[r²SCAN shifted to the HSE06 gap] AuInCr4S8 in F-43m, No. 216: direct contribution to the absorption coefficient at 589 nm = 3.1 per μm, ideal solar cell efficiency for a 0.5 μm thick absorber with direct absorption only = 24.0 %
[r²SCAN shifted to the HSE06 gap] TcSeS in F-43m, No. 216: direct contribution to the absorption coefficient at 589 nm = 33 per μm, ideal solar cell efficiency for a 0.5 μm thick absorber with direct absorption only = 15.7 %
[r²SCAN shifted to the HSE06 gap] Tl3NpO6 in Fm-3m, No. 225: direct contribution to the absorption coefficient at 589 nm = 3.7 per μm, ideal solar cell efficiency for a 0.5 μm thick absorber with direct absorption only = 22.6 %
[r²SCAN+U shifted to the HSE06 gap] Cu6CrO8 in Pm-3, No. 200: direct contribution to the absorption coefficient at 589 nm = 0.00 per μm, ideal solar cell efficiency for a 0.5 μm thick absorber with direct absorption only = 12.1 %
[r²SCAN+rVV10 shifted to the HSE06 gap] Cs2AgBiI6 in Fm-3m: direct contribution to the absorption coefficient at 589 nm = 0.00 per μm, ideal solar cell efficiency for a 0.5 μm thick absorber with direct absorption only = 7.2 %
[r²SCAN+U shifted to the HSE06 gap] Ba2YFeO6 in Fm-3m, No. 225: direct contribution to the absorption coefficient at 589 nm = 0.060 per μm, ideal solar cell efficiency for a 0.5 μm thick absorber with direct absorption only = 13.9 %
[r²SCAN+rVV10 shifted to the HSE06 gap] Tl5AsBr8 in F-43m, No. 216: direct contribution to the absorption coefficient at 589 nm = 0.00 per μm, ideal solar cell efficiency for a 0.5 μm thick absorber with direct absorption only = 8.5 %
[r²SCAN+rVV10 shifted to the HSE06 gap] Sr2AgAs in Fm-3m: direct contribution to the absorption coefficient at 589 nm = 28 per μm, ideal solar cell efficiency for a 0.5 μm thick absorber with direct absorption only = 2.6 %
[r²SCAN shifted to the HSE06 gap] TiRuTe in F-43m, No. 216: direct contribution to the absorption coefficient at 589 nm = 1.6 per μm, ideal solar cell efficiency for a 0.5 μm thick absorber with direct absorption only = 17.5 %
[r²SCAN shifted to the HSE06 gap] half-Heusler ThNiSn: direct contribution to the absorption coefficient at 589 nm = 54 per μm, ideal solar cell efficiency for a 0.5 μm thick absorber with direct absorption only = 16.9 %
[r²SCAN+rVV10 shifted to the HSE06 gap] Bi2ZnS4 in Fd-3m, No. 227: direct contribution to the absorption coefficient at 589 nm = 0.0096 per μm, ideal solar cell efficiency for a 0.5 μm thick absorber with direct absorption only = 5.7 %
[r²SCAN shifted to the HSE06 gap] InW4Se8 in F-43m, No. 216: direct contribution to the absorption coefficient at 589 nm = 12 per μm, ideal solar cell efficiency for a 0.5 μm thick absorber with direct absorption only = 16.2 %
[r²SCAN shifted to the HSE06 gap] FeZrTe in F-43m: direct contribution to the absorption coefficient at 589 nm = 0.00 per μm, ideal solar cell efficiency for a 0.5 μm thick absorber with direct absorption only = 7.1 %
[r²SCAN shifted to the HSE06 gap] LiAgTe in F-43m, No. 216: direct contribution to the absorption coefficient at 589 nm = 4.7 per μm, ideal solar cell efficiency for a 0.5 μm thick absorber with direct absorption only = 28.5 %
[r²SCAN shifted to the HSE06 gap] HfNiGe in F-43m: direct contribution to the absorption coefficient at 589 nm = 45 per μm, ideal solar cell efficiency for a 0.5 μm thick absorber with direct absorption only = 8.4 %